DFT results

According to r²SCAN ΔSCF on r²SCAN+rVV10 geometries, a surface Ru atom (bonded to 9 Ru, and to 2 N of the adsorbate; level with the adsorbate-free surface's top heavy atom) beside intact adsorbed N2O on Ru(0001) (clean surface) (θ = 0.99 nm⁻²) (remark: at best metastable, as a reacted form is lower) has a binding energy of the Ru 3d5/2 photoemission line (zero at the Fermi level, calibrated using one measured line) of 279.88 eV, a Ru 3d5/2 CLS relative to the substrate component of -0.11 eV, a ΔBE_initial(Ru 3d5/2) vs. substrate peak of -0.09 eV and a Ru 3d5/2 final-state shift vs. the substrate line of -0.02 eV.